- Sn3TeS3Se2 [P3m1]: optB88-vdW electronic DOS in a window of about ±0.2 eV centered on the Fermi energy 0.182 states/eV per atom
- RuPt [P4/mmm], on the lattice of FePt: DFT (PBEsol) lowest zone-center optical phonon frequency (negative if imaginary) 191.0 cm⁻¹
- ordered La3GeSe1.5S0.5 [C2]: DFT (PBEsol) bulk modulus B0 71 GPa
- ordered Hg0.5Zn0.5SnP2 [I-4]: r2SCAN meta-GGA (remark: without LO-TO splitting) top zone-centre optical mode 352 cm⁻¹